Crystal & Symmetry & System & Functional & Remark & Result \\
\hline
Ba3TeO6 & R-3 & - & r2SCAN+rVV10 & - & shear modulus 20 GPa; Young's modulus 55 GPa \\
Hf3WC4 & No. 166 & - & r²SCAN & - & net magnetic moment 0.00 μB/atom \\
Li10PbHg5Sn4Te20 & No. 82 & - & r2SCAN+rVV10 & - & bulk modulus 29 GPa \\
HgMn6O13 & No. 148 & - & r2SCAN+U & - & volume 12.5 Å³/atom \\
BiCuO3 & No. 161 & - & r2SCAN+U & - & net magnetic moment 0.00 μB/atom \\
K2BeSiS4 & No. 5 & - & r²SCAN & - & density 2.07 g/cm³; energy above competing phases 11 meV/atom; cohesive energy 4.02 eV/atom \\
ScZrTi2N4 & No. 166 & - & r²SCAN & - & shear modulus 178 GPa; Young's modulus 435 GPa \\
Hf2TiN3 & No. 164 & - & r²SCAN & - & calculated band gap 0.00 eV \\
Dy2O2(O2) & No. 164 & - & r²SCAN & 4f moments left out & net magnetic moment 0.00 μB/atom \\
Mg2Sc2O5 & Cmcm & interstitial H & derived from HSE06, and from the study of a defect (r2SCAN, against HSE06's band edges) & - & formation energy of H⁺ at hydrogen's donor level 2.43 eV \\
Cu2CdSiSe4 & P-42m & - & r2SCAN+rVV10 & - & shear modulus 24 GPa; Young's modulus 63 GPa \\
Sr2PtO4 & Pbam & - & r²SCAN & - & density 7.22 g/cm³; energy above competing phases 59 meV/atom; cohesive energy 5.01 eV/atom \\
Ti30Si6Sb18O & No. 189 & ISPIN = 1 & r²SCAN & - & density 6.56 g/cm³; cohesive energy 4.60 eV/atom; states at Fermi level 0.635 per eV per atom \\
TaN2H & R3m & - & r2SCAN+rVV10 & - & shear modulus 43 GPa; Young's modulus 113 GPa \\
Ta37Se30 & No. 6 & ISPIN = 1 & r2SCAN+rVV10 & - & density 11.09 g/cm³; cohesive energy 6.47 eV/atom; states at Fermi level 0.431 per eV per atom \\
GdBi11O12(CO3)(SO3)5 & No. 1 & - & r²SCAN & the magnetic order is undecided & net magnetic moment 0.15 μB/atom \\
NbVO5 & No. 85 & - & G0W0 with the Bethe-Salpeter equation (from r2SCAN) & - & energy of the lowest direct exciton by G0W0 and the Bethe-Salpeter equation 3.19 eV; calculated binding energy of the exciton that the optical gap counts 0.53 eV \\
Sc3TiC2 & R-3m & - & r²SCAN & - & shear modulus 59 GPa; Young's modulus 147 GPa \\
BaSr4O5 & C2/m & - & r2SCAN+rVV10 & - & formation energy -2.98 eV/atom \\
Y3Si4 & No. 63 & (114)-oriented surface & r2SCAN+rVV10 & - & surface energy 1.26 J/m2 \\
Mn2Ir3Ge2 & Immm & - & r²SCAN & - & largest atomic moment 3.71 μB; magnetisation 0.00 T; size of the spin polarisation at Fermi level 0.00 %; lead of parallel spins over the best other order -196.6 meV per magnetic atom \\
Li4Sr4Ga3AlN8 & No. 2 & - & r2SCAN+U, at the ground state's structure & - & estimated depth of Ce³⁺'s 5d level below the conduction band 0.60 eV \\
ReAs & No. 198 & - & HSE & - & calculated band gap 1.17 eV \\
AgInI2 & No. 140 & - & r²SCAN & - & calculated band gap 1.06 eV \\